First-principles data

| Crystal | Symmetry | Functional | Remark | Result |
|---|---|---|---|---|
| tetragonal Ru2Cu3 | I4/mmm, no. 139 | r²SCAN | - | DOS within ~0.2 eV of E_F 1.017 states/eV per atom |
| tetragonal Mn2AlGe | I4mm, no. 107 | r²SCAN | doubtful: the average over energy may be far from the value at the Fermi level itself, and can even change the other way | DOS within ~0.2 eV of E_F 0.588 states/eV per atom |
| tetragonal ZrTi2B2 | I4/mmm, no. 139 | PBEsol | - | DOS within ~0.2 eV of E_F 0.813 states/eV per atom; modulus of rigidity (Hill average) 96.52 GPa; Young's modulus (Voigt–Reuss–Hill average) 244.6 GPa; elastic modulus C11 270.1 GPa; elastic modulus C12 124.5 GPa; elastic modulus C13 101.4 GPa |
| MgFe2SiP | I4mm | vdW-DF2 | - | DOS within ~0.2 eV of E_F 0.815 states/eV per atom |
| MnCoS2 | P-4m2 | HSE06 | - | DOS within ~0.2 eV of E_F 0.252 states/eV per atom; average v_F 3.544 10⁵ m/s |
| cubic TaRu2Cu | Fm-3m, no. 225 | r²SCAN | - | DOS within ~0.2 eV of E_F 1.276 states/eV per atom; average v_F 2.950 10⁵ m/s; intraband plasma frequency ω_p (isotropic average) 5.435 eV; mean ρ_0 × λ over crystal directions 6.588 10⁻¹⁶ Ω m² |
| hexagonal Hf3NbC2N2 | P-6m2, no. 187 | SG4 | - | DOS within ~0.2 eV of E_F 0.231 states/eV per atom |
| trigonal Ti2V | P-3m1, no. 164 | PBEsol | - | DOS within ~0.2 eV of E_F 1.847 states/eV per atom; average v_F 2.284 10⁵ m/s; modulus of rigidity (Hill average) 30.30 GPa; Young's modulus (Voigt–Reuss–Hill average) 84.57 GPa; elastic modulus C11 178.2 GPa; elastic modulus C12 127.4 GPa |